Computed values

compound & space group & system & method & remark & energy of formation [eV per atom] \\
\hline
NbS2F2 & #2 & freestanding sheet, 1 layer & r²SCAN+D3(BJ) & - & -2.0 \\
Ac2SiBr2 & #164 & - & N12 & doubtful: it includes the strain energy of another functional's geometry & -1.3 \\
Rh3Co2Al5 & #10 & - & r2SCAN & - & -0.9 \\
CaMg5AlIn & #15 & - & rMS-RPBEl & - & -0.1 \\
ordered Zr0.5Ti0.5SeTe & #10 & freestanding sheet, 1 layer & LDA & doubtful: it includes the strain energy of another functional's geometry & -0.9 \\
PdNi5 & #164 & - & OFR2 & doubtful: it includes the strain energy of another functional's geometry & 0.1 \\
PtAgGa2 & #26 & - & WC & doubtful: it includes the strain energy of another functional's geometry & -0.3 \\
MgCu2SiSe3Te & #8 & - & HSE06 & - & -0.6 \\